Compound  Symmetry  System  Method  Remark  Axial component of the ⁴⁷Ti hyperfine tensor, (A∥ − a_iso)/2 [MHz]
wurtzite AlN  P63mc  Ti on Al's site next to Y on Al's site, charge 0, spin 1/2, about Cs symmetry, nucleus: Ti with 4 N at 1.96 to 2.05 Å, part of the defect and with the most spin  PBEsol on HSE06 geometries  transition-metal guests' couplings missed their lab check; the orbital term is left out, and may be large  11.0